Calculated properties

CuGa3Ge [P3121] | HSE06 hybrid DFT (remark: doubtful: it includes the strain energy of another functional's geometry) | energy of mixing from CuGe4 and CuGa4 in the P3121 structure: -31.42 meV/atom